Calculated properties

[rev-vdW-DF2//r²SCAN+rVV10] CH4/GaSb(110) adsorption system with a bare substrate, 0.63 intact molecules per nm² (remark: the same calculation in r2SCAN+rVV10 missed its lab check): binding energy to the surface (negative if bound) = -0.14 eV
[r²SCAN+rVV10] pyridine adsorbed on α-cristobalite SiO2(101) with 4.9 Cl per nm², coverage 0.61 per nm², intact (remark: not checked against measurements): binding energy to the surface (negative if bound) = -0.39 eV
[ωB97M-V//r²SCAN+rVV10] Zr(NEtMe)4 adsorbed on Ge(100)-(2×1), with one H on each dimer atom, 0.39 intact molecules per nm² (remark: not checked against measurements): binding energy to the surface (negative if bound) = -0.87 eV
[r²SCAN+rVV10//rev-vdW-DF2] CH3CH2OH adsorbed on Ru(0001) precovered with 2.0 CH2CHCHCH2 per nm², 1.02 nm² cell (remark: the same calculation in rev-vdW-DF2 missed its lab check on clean surfaces): ΔE_ads (negative for stable adsorption) = -0.74 eV
[HSE06-D3//r²SCAN+rVV10] EtSH adsorbed on GaN(10-10), with one F on each top Ga and one H on each top N, 1.01 intact molecules per nm² (remark: not checked against measurements): binding energy to the surface (negative if bound) = -0.76 eV
[r²SCAN+rVV10//rev-vdW-DF2] Al(CH3)2Cl adsorbate on the Al/Sc-terminated Al3Sc(111) slab with a pre-existing Sc adlayer of 10.3 atoms nm⁻², slab cell with a surface area of 1.16 nm² (remark: the same calculation in rev-vdW-DF2 missed its lab check on clean surfaces; the surface itself rearranges; may include the slab's own magnetism; the program warned about an electronic state; an adsorbed state may be short-lived; it may split as it lands): ΔE_ads (negative for stable adsorption) = -3.26 eV
[RPBE-D3//r²SCAN+rVV10] SiH2I2 on anatase TiO2(101) with a fluorinated surface of 5.2 terminal F and 5.2 bridging F per nm², 0.86 intact molecules per nm² (remark: not checked against measurements; at best metastable, as a reacted form is lower in r2SCAN+rVV10): binding energy to the surface (negative if bound) = -0.43 eV
[RPBE//rev-vdW-DF2] Rh(acac)(cod) adsorbed on Rh(211) precovered with 4.5 Si per nm², 1.78 nm² cell, acac: acetylacetonate, cod: 1,5-cyclooctadiene (remark: the same calculation in rev-vdW-DF2 missed its lab check on clean surfaces): ΔE_ads (negative for stable adsorption) = -0.20 eV
[optB88-vdW//rev-vdW-DF2] CH3CHCH2 adsorbed on Al-terminated D023-ZrAl3(110) (remark: the same calculation in rev-vdW-DF2 missed its lab check): ΔE_ads (negative for stable adsorption) = -1.00 eV, formation energy w.r.t. CH4(g) + H2(g) = 1.80 eV
[RPBE-D3//r²SCAN+rVV10] adsorbed ClF3 on the hydroxylated (001) surface of monoclinic HfO2, with 7.6 bridging OH groups per nm², 0.95 intact molecules per nm² (remark: not checked against measurements; partly dissociated, with a bond stretched by over 18%; at best metastable, as a reacted form is lower in r2SCAN+rVV10): binding energy to the surface (negative if bound) = -0.93 eV
[rev-vdW-DF2//r²SCAN+rVV10] acetylacetone (enol) adsorbed on zinc-blende ZnS(110), with one H2S for each top Zn, a third of them split into SH and H, coverage 0.82 per nm², intact (remark: not checked against measurements): binding energy to the surface (negative if bound) = -0.55 eV
[r²SCAN+rVV10//rev-vdW-DF2] MoOCl4(ads) on Mo3Si(110) (Si-term., 5.9 CH3/nm² preadsorbed), slab cell with a surface area of 1.35 nm² (remark: the same calculation in rev-vdW-DF2 missed its lab check on clean surfaces; the layer rearranges into a higher form than its reference, and a lower one may exist): ΔE_ads (negative for stable adsorption) = -2.73 eV, change in adsorbate binding energy from the clean surface (positive = weakened, negative = strengthened) = 0.94 eV
[RPBE-D3//r²SCAN+rVV10] EtSH adsorbed on InP(100)-(2×2), ending in P dimers with one H each, 0.72 intact molecules per nm² (remark: not checked against measurements): binding energy to the surface (negative if bound) = -0.51 eV
[RPBE//rev-vdW-DF2] Mo(CO)6 on Si-terminated tetragonal MoSi2(112) with 4.8 preadsorbed I atoms per nm², slab cell with a surface area of 1.65 nm² (remark: the same calculation in rev-vdW-DF2 missed its lab check on clean surfaces): ΔE_ads (negative for stable adsorption) = 0.67 eV
[optB88-vdW//rev-vdW-DF2] NiCp(NO) adsorbed on Ni/Si-terminated NiSi(111) precovered with 5.2 CH3 per nm², slab cell with a surface area of 1.16 nm² (remark: the same calculation in rev-vdW-DF2 missed its lab check on clean surfaces; the layer rearranges into a higher form than its reference, and a lower one may exist; an adsorbed state may be short-lived): ΔE_ads (negative for stable adsorption) = -0.93 eV, change in adsorbate binding energy from the clean surface (positive = weakened, negative = strengthened) = 1.93 eV
[ωB97M-V//r²SCAN+rVV10] pyridine adsorbed on β-Si3N4(0001) with 6.0 Si-H and 6.0 NH per nm², 0.67 intact molecules per nm² (remark: not checked against measurements): binding energy to the surface (negative if bound) = -0.55 eV
[r²SCAN+rVV10//rev-vdW-DF2] adsorbed H2O on Mo(321) with preadsorbed N(CH3)2 at 3.6 per nm², slab cell with a surface area of 1.11 nm² (remark: the same calculation in rev-vdW-DF2 missed its lab check on clean surfaces): ΔE_ads (negative for stable adsorption) = -0.63 eV, change in adsorbate binding energy from the clean surface (positive = weakened, negative = strengthened) = 0.35 eV
[HSE06-D3//r²SCAN+rVV10] NbCl5 on the fully Si–H terminated Si(111) surface, 0.87 intact molecules per nm² (remark: not checked against measurements): binding energy to the surface (negative if bound) = -0.63 eV
[r²SCAN+rVV10//rev-vdW-DF2] Co(CO)4 adsorbate on the CoSi(100) slab with mixed Co–Si termination and a pre-existing adlayer of 2.6 N(CH3)2 units per nm², slab cell with a surface area of 1.17 nm² (remark: the same calculation in rev-vdW-DF2 missed its lab check on clean surfaces; the energy of spin polarization is rev-vdW-DF2's; an adsorbed state may be short-lived; it may split as it lands; the slab's lower magnetic state isn't used): ΔE_ads (negative for stable adsorption) = -2.86 eV
[optB88-vdW//rev-vdW-DF2] Ir(EtCp)(chd) adsorbed on Ir(111) precovered with 3.7 NH per nm², 1.61 nm² cell, chd: 1,3-cyclohexadiene (remark: the same calculation in rev-vdW-DF2 missed its lab check on clean surfaces; the layer has a lower arrangement that the search missed; the search may have missed a lower arrangement of the layer): ΔE_ads (negative for stable adsorption) = -1.14 eV
[r²SCAN+rVV10] Mo(CO)6 on hydroxylated wz-ZnO(0001) with 5.6 nm⁻² bridging OH, 0.92 intact molecules per nm² (remark: not checked against measurements; the slab has an unscreened polarization field; a bond of the surface opens): binding energy to the surface (negative if bound) = -1.51 eV
[RPBE-D3//r²SCAN+rVV10] HCOOH adsorbate on hydroxylated rutile SnO2(110) with surface densities of 4.7 nm⁻² terminal OH and 4.7 nm⁻² bridging OH, 0.78 intact molecules per nm² (remark: not checked against measurements; depends on the slab's thickness): binding energy to the surface (negative if bound) = -0.52 eV
[RPBE//rev-vdW-DF2] Al(CH3)2Cl adsorbed on Al/Ir-terminated IrAl(110) precovered with 2.9 PF3 per nm², 1.02 nm² cell (remark: the same calculation in rev-vdW-DF2 missed its lab check on clean surfaces; a bond is so stretched that an adsorbate may be little more than its pieces; it may split as it lands): ΔE_ads (negative for stable adsorption) = -0.02 eV, change in adsorbate binding energy from the clean surface (positive = weakened, negative = strengthened) = 0.84 eV
[rev-vdW-DF2//r²SCAN+rVV10] EtOH adsorbed on bare 4H-SiC(11-20), coverage 0.93 per nm², intact (remark: the same calculation in r2SCAN+rVV10 missed its lab check; at best metastable, as a reacted form is lower in r2SCAN+rVV10): binding energy to the surface (negative if bound) = -1.69 eV